amorphous InGaZnO$_{4}$ cooled from the melt at 270 K/ps, O atom (bonded to 2 In and 1 Zn; 2.87 Å from the defect) at an O vacancy holding one H (charge +1; as H on metal; the missing O was bonded to 1 In, 1 Ga and 2 Zn; nearest metals Ga at 1.9 Å, Zn at 2.4 Å, Zn at 2.5 Å, In at 2.8 Å and Ga at 3.3 Å); r²SCAN (remark: such values missed their lab check; a learned potential made the glass); quadrupole coupling C_Q of ¹⁷O 4.32 MHz; field-gradient asymmetry η 0.36
amorphous 1:3:6 indium-gallium-zinc oxide, O atom (bonded to 1 In, 1 Ga and 1 Zn; 3.74 Å from the defect) at interstitial H (charge -1; as H on metal; nearest metals Zn at 1.6 Å, Zn at 1.7 Å, Ga at 2.3 Å, Zn at 2.8 Å and In at 3.1 Å); r²SCAN (remark: such values missed their lab check; a learned potential made the glass; usually not the lowest form at this charge); quadrupole coupling C_Q of ¹⁷O 5.25 MHz; field-gradient asymmetry η 0.38
amorphous oxide of In and Ga in the atomic ratio 1:2, O atom (bonded to 1 In and 2 Ga at 1.89 to 2.25 Å), defect-free, quenched sample 2; HSE06 on r²SCAN geometries (remark: such values missed their lab check; a learned potential made the glass); quadrupole coupling C_Q of ¹⁷O -3.23 MHz
amorphous In-Zn oxide (In:Zn = 2:1), O atom (bonded to 2 In and 2 Zn at 1.96 to 2.20 Å), defect-free, quenched sample 1; r²SCAN (remark: such values missed their lab check; a learned potential made the glass); quadrupole coupling C_Q of ¹⁷O -0.80 MHz; field-gradient asymmetry η 0.24